Simulation summary

BaSrMgH₆ [P3m1]
functional: WC
remark: doubtful: it includes the strain energy of another functional's geometry
formation energy per atom: -0.6 eV/atom

TaV₄Pd [Cmmm]
functional: MACE-MPA-0 (machine-learned potential)
formation energy per atom: -0.1 eV/atom